Computed values

At the r²SCAN+U level, monoclinic NaCaMgCrSi4O12 in C2 shows an electron density-of-states effective mass of 4.0 m0, an effective density of states in the conduction band at 300 K of 2e+20 cm⁻³, a separation between the lowest conduction band and the next one of the same spin of 0.23 eV, a separation between the spin-up and spin-down conduction band minima of 1.12 eV, a hole effective mass mh* of 17 m0 and a m*_DOS,h of 11 m0.
According to r²SCAN, In3AlO6 in R-3 has an electron density-of-states effective mass of 0.25 m0, an effective density of states in the conduction band at 300 K of 3.1e+18 cm⁻³, an energy separation to the next conduction band of 3.63 eV, a hole effective mass mh* of 3.8 m0, a m*_DOS,h of 11 m0 and an effective DOS Nv (T = 300 K) of 9.7e+20 cm⁻³.
According to r²SCAN+rVV10, orthorhombic CsLiPm2S4 in Cmcm has an electron density-of-states effective mass of 0.71 m0, an effective density of states in the conduction band at 300 K of 1.5e+19 cm⁻³, an energy separation to the next conduction band of 0.03 eV, a hole effective mass mh* of 1.6 m0, a m*_DOS,h of 3.2 m0 and an effective DOS Nv (T = 300 K) of 1.5e+20 cm⁻³.
At the r²SCAN level, trigonal CsKHgF6 in P3m1 shows an electron density-of-states effective mass of 16 m0, an effective density of states in the conduction band at 300 K of 1.6e+21 cm⁻³, a separation between the lowest conduction band and the next one of the same spin of 0.04 eV, a hole effective mass mh* of 22 m0, a m*_DOS,h of 18 m0 and an effective DOS Nv (T = 300 K) of 1.9e+21 cm⁻³.
According to r²SCAN+U, ferberite (FeWO4) in P2/c has an electron density-of-states effective mass of 4.6 m0, an effective density of states in the conduction band at 300 K of 2.5e+20 cm⁻³, a separation between the lowest conduction band and the next one of the same spin of 0.00 eV, a hole effective mass mh* of 12 m0, a m*_DOS,h of 11 m0 and an effective DOS Nv (T = 300 K) of 9.6e+20 cm⁻³.
According to r²SCAN+rVV10, beta-GaS in P63/mmc has an electron density-of-states effective mass of 1.7 m0, an effective density of states in the conduction band at 300 K of 5.7e+19 cm⁻³, an energy separation to the next conduction band of 0.23 eV, a hole effective mass mh* of 0.54 m0, a m*_DOS,h of 1.2 m0 and an effective DOS Nv (T = 300 K) of 3.1e+19 cm⁻³.
At the r²SCAN+U level, trigonal Tl3Zn2VF9 in P-3m1 shows an electron density-of-states effective mass of 0.70 m0, an effective density of states in the conduction band at 300 K of 1.5e+19 cm⁻³, a separation between the lowest conduction band and the next one of the same spin of 1.12 eV, a separation between the spin-up and spin-down conduction band minima of 0.09 eV, a m*_DOS,h of 35 m0 and an effective DOS Nv (T = 300 K) of 5.1e+21 cm⁻³.
According to r²SCAN+rVV10, orthorhombic DyCo(CN)6·4H2O in Cmcm has an electron density-of-states effective mass of 10 m0, an effective density of states in the conduction band at 300 K of 8.3e+20 cm⁻³, an energy separation to the next conduction band of 0.00 eV, a hole effective mass mh* of 4.1 m0, a m*_DOS,h of 6.8 m0 and an effective DOS Nv (T = 300 K) of 4.4e+20 cm⁻³.
According to r²SCAN+rVV10, monoclinic Ag2CdSiTe2Se2 in C2 has an electron density-of-states effective mass of 0.12 m0, an effective density of states in the conduction band at 300 K of 1e+18 cm⁻³, an energy separation to the next conduction band of 1.26 eV, a hole effective mass mh* of 0.86 m0, a m*_DOS,h of 2.4 m0 and an effective DOS Nv (T = 300 K) of 9.5e+19 cm⁻³.
According to r²SCAN+U, Y2NiTiO6 in P21/c has an electron density-of-states effective mass of 5.0 m0, an effective density of states in the conduction band at 300 K of 2.8e+20 cm⁻³, a separation between the lowest conduction band and the next one of the same spin of 0.04 eV, a hole effective mass mh* of 11 m0, a m*_DOS,h of 12 m0 and an effective DOS Nv (T = 300 K) of 1.1e+21 cm⁻³.
According to r²SCAN+rVV10, RbNpCl2F6 in Immm has an electron density-of-states effective mass of 26 m0, an effective density of states in the conduction band at 300 K of 3.3e+21 cm⁻³, a separation between the lowest conduction band and the next one of the same spin of 0.23 eV, a separation between the spin-up and spin-down conduction band minima of 0.59 eV, a m*_DOS,h of 25 m0 and an effective DOS Nv (T = 300 K) of 3.1e+21 cm⁻³.
At the r²SCAN+rVV10 level, trigonal LiBaBiCl6 in P312 shows an electron density-of-states effective mass of 1.5 m0, an effective density of states in the conduction band at 300 K of 4.4e+19 cm⁻³, an energy separation to the next conduction band of 0.16 eV, a hole effective mass mh* of 7.5 m0, a m*_DOS,h of 10 m0 and an effective DOS Nv (T = 300 K) of 8.3e+20 cm⁻³.
At the r²SCAN level, trigonal CsRh(SO4)2 in P-3 shows an electron density-of-states effective mass of 32 m0, an effective density of states in the conduction band at 300 K of 4.5e+21 cm⁻³, an energy separation to the next conduction band of 0.00 eV, a hole effective mass mh* of 25 m0, a m*_DOS,h of 29 m0 and an effective DOS Nv (T = 300 K) of 3.9e+21 cm⁻³.
At the r²SCAN level, trigonal NaAgCdS2 in P3m1 shows an electron density-of-states effective mass of 0.17 m0, an effective density of states in the conduction band at 300 K of 1.8e+18 cm⁻³, an energy separation to the next conduction band of 1.57 eV, a hole effective mass mh* of 0.67 m0, a m*_DOS,h of 2.2 m0 and an effective DOS Nv (T = 300 K) of 8.3e+19 cm⁻³.
At the r²SCAN+U level, orthorhombic dititanium trioxide in Immm shows an electron density-of-states effective mass of 3.6 m0, an effective density of states in the conduction band at 300 K of 1.7e+20 cm⁻³, a separation between the lowest conduction band and the next one of the same spin of 0.00 eV, a hole effective mass mh* of 5.4 m0, a m*_DOS,h of 6.8 m0 and an effective DOS Nv (T = 300 K) of 4.4e+20 cm⁻³.
According to r²SCAN+rVV10, triclinic C24H38Br2NiO2P2 in P-1 has an electron density-of-states effective mass of 7.2 m0, an effective density of states in the conduction band at 300 K of 4.8e+20 cm⁻³, an energy separation to the next conduction band of 1.44 eV, a m*_DOS,h of 22 m0, an effective DOS Nv (T = 300 K) of 2.5e+21 cm⁻³ and an energy separation ΔE to the next valence band of 0.13 eV.
According to r²SCAN, RhSbSe in P213 has an electron density-of-states effective mass of 5.1 m0, an effective density of states in the conduction band at 300 K of 2.9e+20 cm⁻³, an energy separation to the next conduction band of 0.00 eV, a hole effective mass mh* of 0.39 m0, a m*_DOS,h of 2.1 m0 and an effective DOS Nv (T = 300 K) of 7.5e+19 cm⁻³.
At the r²SCAN level, orthorhombic mercury(II) sulfate in Pmn2_1 shows an electron density-of-states effective mass of 0.39 m0, an effective density of states in the conduction band at 300 K of 6e+18 cm⁻³, an energy separation to the next conduction band of 1.06 eV, a hole effective mass mh* of 1.5 m0, a m*_DOS,h of 7.2 m0 and an effective DOS Nv (T = 300 K) of 4.9e+20 cm⁻³.
According to r²SCAN+U, monoclinic CsLiUCl5 in C2/c has an electron density-of-states effective mass of 6.9 m0, an effective density of states in the conduction band at 300 K of 4.6e+20 cm⁻³, a separation between the lowest conduction band and the next one of the same spin of 0.00 eV, a separation between the spin-up and spin-down conduction band minima of 0.60 eV, a hole effective mass mh* of 22 m0 and a m*_DOS,h of 12 m0.
According to r²SCAN+rVV10, rhombohedral Ca2SbAt in R-3m has an electron density-of-states effective mass of 1.1 m0, an effective density of states in the conduction band at 300 K of 2.8e+19 cm⁻³, an energy separation to the next conduction band of 0.87 eV, a hole effective mass mh* of 1.2 m0, a m*_DOS,h of 1.7 m0 and an effective DOS Nv (T = 300 K) of 5.8e+19 cm⁻³.
According to r²SCAN, monoclinic Li2BaGeSeS3 in Cm has an electron density-of-states effective mass of 0.45 m0, an effective density of states in the conduction band at 300 K of 7.5e+18 cm⁻³, an energy separation to the next conduction band of 2.09 eV, a hole effective mass mh* of 1.0 m0, a m*_DOS,h of 1.0 m0 and an effective DOS Nv (T = 300 K) of 2.7e+19 cm⁻³.
According to r²SCAN+U, trigonal barium manganese niobate in P-3m1 has an electron density-of-states effective mass of 1.6 m0, an effective density of states in the conduction band at 300 K of 5.1e+19 cm⁻³, a separation between the lowest conduction band and the next one of the same spin of 0.09 eV, a hole effective mass mh* of 1.6 m0, a m*_DOS,h of 4.6 m0 and an effective DOS Nv (T = 300 K) of 2.5e+20 cm⁻³.
At the r²SCAN level, wurtz-stannite Ag2ZnSiS4 shows an electron density-of-states effective mass of 0.23 m0, an effective density of states in the conduction band at 300 K of 2.8e+18 cm⁻³, an energy separation to the next conduction band of 0.94 eV, a hole effective mass mh* of 1.1 m0, a m*_DOS,h of 1.5 m0 and an effective DOS Nv (T = 300 K) of 4.7e+19 cm⁻³.
At the r²SCAN+U level, monoclinic AuCr3O8 in C2/m shows an electron density-of-states effective mass of 7.6 m0, an effective density of states in the conduction band at 300 K of 5.3e+20 cm⁻³, a separation between the lowest conduction band and the next one of the same spin of 0.01 eV, a hole effective mass mh* of 2.7 m0, a m*_DOS,h of 2.8 m0 and an effective DOS Nv (T = 300 K) of 1.1e+20 cm⁻³.